Calculated properties

Within DFT-PBEsol, V_Ag⁰ in Cs4Ag2PBi in Amm2 (vs. pure elements, 32 atoms/cell) is found to have a formation energy of 1.11 eV.
Within OFR2, V_Sb⁰ in InSbTe2 in P4/mmm (simulation box of 32 atoms) is found to have a theoretical gap between filled and empty levels of 0.000 eV.
Within DFT-PBEsol, Br_Se (4-fold site) in Bi2Se3O10 in C2/c (1/6 substitution) is found to have a net spin moment of the cell of 1 μB and a largest spin moment on one atom of 0.088 μB.
Within DFT-PBEsol, MgCdHf2Pt3 in Pm (remark: doubtful: it relaxed to a cell whose proportions differ from the given one's by over 8%) is found to have a density of states within about 0.4 eV of the Fermi level of 0.430 states/eV per atom and an energy of mixing from Mg2Hf2Pt3 and Cd2Hf2Pt3 in the R3m structure of -2.620 meV/atom.